DFT results

Within LAK on r²SCAN geometries, an O atom (bonded to 1 Ga and 2 Zn; 3.80 Å from the defect) at interstitial H (charge -1; as a hydroxyl; nearest metals In at 2.5 Å, Ga at 2.5 Å, Ga at 2.6 Å, Zn at 2.6 Å and In at 3.1 Å) in InGaZnO$_4$ in a low-density amorphous state at 5.53 g/cm³ (remark: such values missed their lab check; a learned potential made the glass; metals trap two of the electrons, and in HSE06 such forms are almost never as stable as charge +1; includes a lasting rearrangement of the glass) is found to have a quadrupole coupling C_Q of ¹⁷O of 5.01 MHz.